free-standing (210) slab of antipolar orthorhombic (Pbca) Hf0.5Zr0.5O2 with 8 cation layers, indices defined for lattice constants 10.0, 5.2, 5.1 Å, hafnium and zirconium occupying alternate planes, double-sided adsorption with 6 H2O per side in a 73 Å² cell
functional: LDA on r2SCAN+rVV10 geometries
remark: not checked against measurements; sensitive to the arrangement of H
magnitude of the difference between its faces' vacuum levels: 0.14 eV